| formula | space group | case | method | result | measured |
|---|---|---|---|---|---|
| V$_3$GeC | #63 | - | DFT-r2SCAN | crystallographic density D$_x$ 6.63 g/cm³; decomposition energy ΔE$_d$ (compound minus competing phases) -3 meV per atom; crystal binding energy relative to isolated atoms 5.64 eV per atom; electronic DOS g(E$_F$) 0.55 per eV per atom | - |
| BaMg$_2$Pt intermetallic | #63 | - | r2SCAN+rVV10 | crystallographic density D$_x$ 6.00 g/cm³; decomposition energy ΔE$_d$ (compound minus competing phases) -19 meV per atom; crystal binding energy relative to isolated atoms 3.59 eV per atom; electronic DOS g(E$_F$) 0.55 per eV per atom | - |
| cesium gadolinium oxide (Cs$_3$GdO$_3$) | #2 | - | DFT-r2SCAN | crystallographic density D$_x$ 5.23 g/cm³; decomposition energy ΔE$_d$ (compound minus competing phases) 26 meV per atom; crystal binding energy relative to isolated atoms 4.14 eV per atom | - |
| Sc2MgZrAs4 | I4/mmm | - | BEEF-vdW | crystallographic density D$_x$ 4.99 g/cm³; electronic DOS g(E$_F$) 0.14 per eV per atom | - |
| YAuBi intermetallic | #216 | - | r2SCAN+rVV10 | crystallographic density D$_x$ 10.15 g/cm³; crystal binding energy relative to isolated atoms 4.25 eV per atom; electronic DOS g(E$_F$) 0.631 per eV per atom | - |
| yttrium rhodium phosphide (YRhP) | #189 | - | DFT-PBE | crystallographic density D$_x$ 7.15 g/cm³; decomposition energy ΔE$_d$ (compound minus competing phases) 35 meV per atom; crystal binding energy relative to isolated atoms 5.71 eV per atom; electronic DOS g(E$_F$) 0.77 per eV per atom | - |
| rubidium radium hydride (Rb$_2$RaH$_4$) | #122 | - | r2SCAN+rVV10 | crystallographic density D$_x$ 4.34 g/cm³; decomposition energy ΔE$_d$ (compound minus competing phases) 16 meV per atom; crystal binding energy relative to isolated atoms 2.19 eV per atom | - |
| lead tin fluoride (Pb$_2$SnF$_6$) | #63 | - | r2SCAN+rVV10 | crystallographic density D$_x$ 6.79 g/cm³; crystal binding energy relative to isolated atoms 4.17 eV per atom | - |
| NaCaSb$_3$O$_9$ | #148 | - | DFT-r2SCAN | crystallographic density D$_x$ 5.13 g/cm³; decomposition energy ΔE$_d$ (compound minus competing phases) 2 meV per atom; crystal binding energy relative to isolated atoms 4.56 eV per atom | - |
| Li$_4$SiTe$_2$S$_2$ | #62 | - | DFT-r2SCAN | crystallographic density D$_x$ 3.07 g/cm³; decomposition energy ΔE$_d$ (compound minus competing phases) 21 meV per atom; crystal binding energy relative to isolated atoms 3.45 eV per atom | - |
| KPt$_2$ intermetallic | #74 | spin-unpolarized | r2SCAN+rVV10 | crystallographic density D$_x$ 11.25 g/cm³; crystal binding energy relative to isolated atoms 4.22 eV per atom; electronic DOS g(E$_F$) 0.96 per eV per atom | - |
| copper tantalum oxide (Cu$_3$Ta$_7$O$_{19}$) | #176 | - | DFT-r2SCAN | crystallographic density D$_x$ 8.61 g/cm³; decomposition energy ΔE$_d$ (compound minus competing phases) 20 meV per atom; crystal binding energy relative to isolated atoms 6.86 eV per atom | - |
| AcIrInSn$_2$ intermetallic | #129 | - | DFT-r2SCAN | crystallographic density D$_x$ 9.90 g/cm³; decomposition energy ΔE$_d$ (compound minus competing phases) 11 meV per atom; crystal binding energy relative to isolated atoms 4.53 eV per atom; electronic DOS g(E$_F$) 0.35 per eV per atom | - |
| lithium magnesium hafnium silicide (LiMgHf$_2$Si$_2$) | #115 | - | DFT-PBE | crystallographic density D$_x$ 7.10 g/cm³; decomposition energy ΔE$_d$ (compound minus competing phases) 89 meV per atom; crystal binding energy relative to isolated atoms 4.65 eV per atom; electronic DOS g(E$_F$) 0.36 per eV per atom | - |
| LiCr4Ga8 | I4/mmm | - | DFT-r2SCAN | crystallographic density D$_x$ 6.15 g/cm³; decomposition energy ΔE$_d$ (compound minus competing phases) 37 meV per atom; crystal binding energy relative to isolated atoms 3.07 eV per atom; electronic DOS g(E$_F$) 0.36 per eV per atom | - |
| lithium barium hydride (LiBaH$_3$) | #221 | - | r2SCAN+rVV10 | crystallographic density D$_x$ 3.88 g/cm³; decomposition energy ΔE$_d$ (compound minus competing phases) -65 meV per atom; crystal binding energy relative to isolated atoms 2.82 eV per atom | density 3.756 g/cm³ (perovskite, X-ray powder diffraction) |
| RhVO4 | Cmcm | - | DFT-r2SCAN | crystallographic density D$_x$ 5.02 g/cm³; crystal binding energy relative to isolated atoms 5.44 eV per atom | - |
| Cu$_2$SiSe$_3$ | #5 | - | r2SCAN+rVV10 | crystallographic density D$_x$ 5.32 g/cm³; decomposition energy ΔE$_d$ (compound minus competing phases) 31 meV per atom; crystal binding energy relative to isolated atoms 3.86 eV per atom | Cu2SiSe3 (β, monoclinic, Cc): density 5.15 g/cm³ |
| Zn$_2$SbI | #122 | - | r2SCAN+D4 | crystallographic density D$_x$ 5.16 g/cm³; decomposition energy ΔE$_d$ (compound minus competing phases) 31 meV per atom | - |
| NaHS | #11 | - | r2SCAN+rVV10 | crystallographic density D$_x$ 1.87 g/cm³; decomposition energy ΔE$_d$ (compound minus competing phases) -96 meV per atom; crystal binding energy relative to isolated atoms 3.00 eV per atom | NaHS (R-3m): density 1.79 g/cm³ (given as specific gravity) |
| Sr$_2$Ir$_3$Ga intermetallic | #166 | - | DFT-r2SCAN | crystallographic density D$_x$ 11.89 g/cm³; crystal binding energy relative to isolated atoms 5.04 eV per atom; electronic DOS g(E$_F$) 0.59 per eV per atom | - |
| nickel silicide (Ni$_2$Si) | #139 | - | DFT-PBE | crystallographic density D$_x$ 7.31 g/cm³; decomposition energy ΔE$_d$ (compound minus competing phases) 118 meV per atom; crystal binding energy relative to isolated atoms 5.12 eV per atom; electronic DOS g(E$_F$) 0.46 per eV per atom | Ni2Si (Pnma): density 7.4 g/cm³ (300 K) |
| lithium bismuth chromium oxide (LiBiCr$_2$O$_8$) | #5 | - | r2SCAN+rVV10 | crystallographic density D$_x$ 4.68 g/cm³; decomposition energy ΔE$_d$ (compound minus competing phases) -6 meV per atom; crystal binding energy relative to isolated atoms 4.71 eV per atom | - |
| Ca$_5$Pd$_2$Pb intermetallic | #140 | - | DFT-r2SCAN | crystallographic density D$_x$ 4.54 g/cm³; decomposition energy ΔE$_d$ (compound minus competing phases) 2 meV per atom; crystal binding energy relative to isolated atoms 3.33 eV per atom; electronic DOS g(E$_F$) 0.53 per eV per atom | - |
| TlInCl6 | C2/m | - | r2SCAN+rVV10 | crystallographic density D$_x$ 4.21 g/cm³; crystal binding energy relative to isolated atoms 2.78 eV per atom | - |
| Sr2ScO3Cl | P4/nmm | - | r2SCAN+rVV10 | crystallographic density D$_x$ 4.35 g/cm³; crystal binding energy relative to isolated atoms 5.96 eV per atom | - |
| Rb$_3$BaAu$_2$Sn$_2$ intermetallic | #166 | spin-unpolarized | DFT-PBE | crystallographic density D$_x$ 4.51 g/cm³; crystal binding energy relative to isolated atoms 2.45 eV per atom; electronic DOS g(E$_F$) 1.18 per eV per atom | - |
| Cd(OH)2 | P-3m1 | - | r2SCAN+rVV10 | crystallographic density D$_x$ 5.01 g/cm³; decomposition energy ΔE$_d$ (compound minus competing phases) -21 meV per atom; crystal binding energy relative to isolated atoms 3.53 eV per atom | density 4.79 g/cm³ (hexagonal) |
| Na3Si5B3O16 | P63 | - | DFT-r2SCAN | crystallographic density D$_x$ 2.80 g/cm³; decomposition energy ΔE$_d$ (compound minus competing phases) 26 meV per atom; crystal binding energy relative to isolated atoms 6.12 eV per atom | - |
| lanthanum copper selenide (LaCuSe$_2$) | #156 | - | DFT-r2SCAN | crystallographic density D$_x$ 5.85 g/cm³; decomposition energy ΔE$_d$ (compound minus competing phases) 96 meV per atom; crystal binding energy relative to isolated atoms 4.67 eV per atom | LaCuSe2 (monoclinic, P21/c): density 6.65 g/cm³ (X-ray) |
| La3BiO4Se3 | Amm2 | - | DFT-r2SCAN | crystallographic density D$_x$ 6.71 g/cm³; decomposition energy ΔE$_d$ (compound minus competing phases) 25 meV per atom; crystal binding energy relative to isolated atoms 5.56 eV per atom | - |
| 1T-TiTe$_2$ | #164 | - | rev-vdW-DF2 | crystallographic density D$_x$ 6.32 g/cm³; decomposition energy ΔE$_d$ (compound minus competing phases) -39 meV per atom; electronic DOS g(E$_F$) 0.52 per eV per atom | density 6.26 g/cm³ (CdI2 type, X-ray diffraction) |